Simulation summary

## AlN, complex formed by an O-on-N substitution and an O-on-N substitution, charge -1, spin 1/2, about C1 symmetry, nucleus: Al with 1 O at 1.80 Å, 2 N at 1.90 to 1.91 Å and 1 Al at 2.54 Å, 2.9 Å from the atom with the most spin
HSE06 results
remark: this charge is never the stable one; the isotropic part lacks core polarization
isotropic ²⁷Al hyperfine coupling a: 196 MHz
axial ²⁷Al hyperfine coupling b (A∥ = a + 2b): 20.4 MHz

## alpha-Al2O3, complex formed by a La-on-Al substitution and an Y-on-Al substitution, charge -1, spin 1/2, about C1 symmetry, nucleus: Al with 6 O at 1.83 to 2.01 Å, 2.98 Å from the atom with the most spin
DD-PBE0 on HSE06 geometries results
remark: the isotropic part lacks core polarization
isotropic ²⁷Al hyperfine coupling a: 16.2 MHz
axial ²⁷Al hyperfine coupling b (A∥ = a + 2b): 0.41 MHz